Computed values

Ir3La on amorphous Al2O3; r2SCAN with HSE06 band edges (remark: a learned potential made the glass; doubtful); p-type SBH 4.544 eV